TaW3C2N2 [Cm], -1.6% uniaxial strain along [001]
functional: PET-MAD-S 1.6 (machine-learned potential)
energy relative to the unstrained cell: 4.328 meV/atom
uniaxial stress, positive in tension: -8.245 GPa

trigonal Co2Ga2Ge [P-3m1], +1% (0001) biaxial strain
functional: PET-OMat-S (machine-learned potential)
energy relative to the unstrained cell: 2.545 meV/atom
mean in-plane stress, positive in tension: 2.829 GPa

monoclinic NaLiV2Se3S [C2/m], (001) in-plane biaxial strain of +3%, no out-of-plane cell relaxation
functional: MACE-MPA-0 (machine-learned potential)
energy relative to the unstrained cell: 11.32 meV/atom
mean in-plane stress, positive in tension: 3.059 GPa

monoclinic Ge2Bi2Te5 [Cm], +1.6% (100) biaxial strain
functional: DFT (PBEsol)
energy relative to the unstrained cell: 4.497 meV/atom
mean in-plane stress, positive in tension: 1.438 GPa